Computed values

PET-MAD-S 1.6 (machine-learned potential) run on trigonal ZrSeTe (space group P3m1, trigonal) (remark: doubtful: it includes the strain energy of another functional's geometry) finished: ΔE relative to P1 = -4.77 meV/atom
HSE run on RbSbSeTe (space group R3m), on the lattice of KSbSeTe finished: calculated electronic band gap = 1.27 eV
GGA-PBEsol run on rhombohedral KInO2 (space group R-3m, rhombohedral) finished: density = 4.567 g/cm³, avg. NN distance rNN = 2.265 Å, cell length a = 3.342 Å, unit-cell parameter c = 20.97 Å, mean distance between the potassium site and the 2 closest atoms = 2.393 Å
GGA-PBEsol run on CdHg2S2Se (space group R3m), -0.75% biaxial strain in the (0001) plane finished: E_strained − E_unstrained = 0.938 meV/atom, mean in-plane stress (negative in compression) = -0.699 GPa